First-principles data

| Compound | Symmetry | Case | Functional | Remark | Result |
|---|---|---|---|---|---|
| Ca12BiP2Sb3O3 | Fmm2 | - | DFT-r2SCAN | doubtful: it includes the strain energy of another functional's geometry | enthalpy of mixing ΔH_mix from the I4mm end members Ca4BiSbO and Ca4PSbO 5.095 meV atom⁻¹ |
| rosiaite-type lead metaantimonate | - | neutral Sb vacancy (V(Sb)), 27-atom supercell, elemental reference states | PET-OMat-S (machine-learned potential) | - | E_f 11.72 eV |